Calculated properties

formula  symmetry  case  method  result
Al<sub>2</sub>SeS  P2/m, #10  -  LDA  V/N 22.5 A^3/atom
SrO<sub>2</sub>  Cmcm, #63  (001) plane strained biaxially by +2%, remaining dimensions unchanged  r2SCAN+D3(BJ)  calculated direct band gap 3.264 eV
Cd5S3Se2  R-3m  -  PET-MAD-S 1.6 (machine-learned potential)  V/N 21.2 A^3/atom
MgGe<sub>2</sub>O<sub>5</sub>  Cmcm, #63  -  PBEsol  static relative permittivity 12.4
CuAl2-type FeGe<sub>2</sub>  -  under 9 GPa  PBEsol  frequency of the lowest Γ-point optical mode (negative values denote imaginary frequencies) 159.8 cm^-1
ZnMg<sub>6</sub>Se<sub>3</sub>Te<sub>4</sub>  R3m, #160  -  AM05  V/N 30.0 A^3/atom
YCdAsSe  R3m, #160  -  HISS+SOC  electron effective mass m* 0.19 m₀
La<sub>2</sub>MgGeO<sub>6</sub>  R-3, #148  uniaxially strained by +3% along [11-20], zero transverse strain  PBEsol+D3(BJ)  strain energy 8.770 meV per atom; axial stress under uniaxial loading (tensile positive) 8.463 GPa